[r2SCAN] Zn on Hf's site near the interface of amorphous HfO2 on amorphous In3GaZn2O8, 5.8 Å into the amorphous HfO2 from interface 2, at a site bonded to 6 O (remark: one site in one model; the same calculation in HSE06 missed its lab check): effective electron correlation energy, U_eff, of the defect in charge state -1 = 0.10 eV
[transition-state theory on r2SCAN+rVV10] bare TiN(100), reaction [C5H7O2]* + MoCp2H2 → H* + [C5H7O2]MoH(C5H5)2* (MoCp2H2 = bis(cyclopentadienyl)dihydridomolybdenum) at a full inhibitor layer of acetylacetone (enol) (bound by Hacac → C5H7O2* + ½ H2; 3.4 per nm²), less one molecule per cell,, 1.78 nm² cell, gas at 10 Pa (remark: not checked against measurements; a spectator ligand has slipped on or left its metal; from a constrained structure, not a true saddle; the constraint may raise the top; the product can fall back, so it assumes a further step that takes 1 s; with estimated vibrations): log10 of the net turnover frequency in s⁻¹ at 150 °C, neglecting competing reactions = -40.4, log10 of the net turnover frequency in s⁻¹ at 250 °C, neglecting competing reactions = -35.4, log10 of the net turnover frequency in s⁻¹ at 350 °C, neglecting competing reactions = -31.9
[CCSD(T)//ωB97X-D3(BJ)] gas-phase dissociative electron attachment e⁻ + nPr → CH3CH2CH + H⁻, parent molecule: propyl radical (remark: not checked against measurements; a ground state's spin is unsure): thermodynamic energy threshold E_thr at 0 K = 3.87 eV
[HSE06 on HSE06+D3(BJ) geometries] monolayer WSe2 capped with amorphous HfO2, Hf atom (bonded to 8 O at 1.92 to 2.75 Å; 2.6 Å into the amorphous HfO2 from the interface) in a stack (remark: one small model of the interface): q_Hf (IAO, ground state) = 1.57 e
[LAK on r2SCAN geometries] amorphous Ga-Zn oxide (Ga:Zn = 5:1), O atom (bonded to 3 Ga; 3.94 Å from the defect) at interstitial H (charge +1; as a hydroxyl; nearest metals Zn at 2.4 Å, Ga at 2.6 Å, Ga at 2.6 Å, Zn at 2.8 Å and Zn at 2.8 Å) (remark: such values missed their lab check; a learned potential made the glass): oxygen-17 quadrupolar coupling C_Q = 5.81 MHz
[PBE0-D3(BJ)//ωB97X-D3(BJ)] gaseous Ga(NMe2), name: (dimethylamido)gallium (remark: not checked against measurements): ionization energy (adiabatic) = 7.29 eV
[rev-vdW-DF2] Si on S's site in free-standing monolayer 1T-HfS2 (remark: such values missed their lab check): (+2/0) CTL above the VBM = 0.96 eV, (+2/0) CTL below the CBM = 0.26 eV, ε(+2/0) vs. vacuum = -5.56 eV
[r2SCAN] BaPtSb (barium platinum antimonide) (space group P-6m2), r2SCAN structure (remark: without dispersion, so weakly bound layers or chains may lie too far apart): (ρ₀λ)_a, constant mean free path = 13.4 ×10⁻¹⁶ Ω m², ρ₀λ product along c (constant mean free path approximation) = 66.6 ×10⁻¹⁶ Ω m², ρ·λ (constant-MFP model, with ρ taken as 3/Tr σ) = 18.2 ×10⁻¹⁶ Ω m²
[r2SCAN] a-InGaZnO4 at a low density of 5.53 g/cm³, O atom (bonded to 1 In, 1 Ga and 1 Zn; 3.57 Å from the defect) at interstitial H (charge -1; as H on metal; nearest metals Zn at 1.7 Å, Zn at 1.7 Å, Ga at 3.3 Å, Zn at 3.5 Å and In at 3.7 Å) (remark: such values missed their lab check; a learned potential made the glass; usually not the lowest form at this charge): oxygen-17 quadrupolar coupling C_Q = 5.52 MHz, ηQ = 0.32
[LAK on r2SCAN geometries] amorphous InGaZnO_x (In/Ga/Zn molar ratio 2/2/1), In atom (bonded to 6 O at 2.11 to 2.45 Å), defect-free, quenched sample 4 (remark: such values missed their lab check, which had only other elements; a learned potential made the glass; the sign means little, as η is near 1): ¹¹⁵In nuclear quadrupole coupling constant (C_Q) = -148 MHz
[r2SCAN] H at an interstitial site in amorphous In-Ga-Zn oxide (In:Ga:Zn = 2:1:1 at. ratio), 171-atom sample no. 1 (remark: a learned potential made the glass; the activation energy is too high, to judge by measurements): percolation barrier for migration, referenced to the deepest site, charge +1 = 1.18 eV
[r2SCAN+rVV10] bare W(110) surface, reaction HfI4 → HfI3* + I* at a full inhibitor layer of bis(dimethylamino)dimethylsilane (bound by SiMe2(NMe2)2 → SiC4H12N* + C2H6N*; 1.3 per nm²), less one molecule per cell,, 1.48 nm² cell: q_Bader of the reacting W atom at the transition state = -0.20 e, q_Bader of the reacting Hf atom at the transition state = 1.50 e, q_Bader of the reacting I atom at the transition state = -0.44 e